Simulation summary

Crystal & Case & Functional & Distance from the Nb atom to its nearest neighbour, Te (charge -1) [Å] & Displacement of the Nb atom from the lattice site (charge -1) [Å] \\
\hline
tellurobismuthite (bismuth telluride) & Nb-on-Bi substitution & r²SCAN+rVV10 & 2.88 & 0.16 \\